{"compound": "PtNi3Si4", "space_group": "Pm", "system": "(001)-plane biaxial strain: +0.5%", "method": "PBE", "volume [Å^3/atom]": 13.1}
{"compound": "BaPbSr2Hf4O12", "space_group": "I4/mmm", "system": "(001)-plane biaxial strain: +1%", "method": "PBE0@PBE", "computed electronic band gap [eV]": 5.75}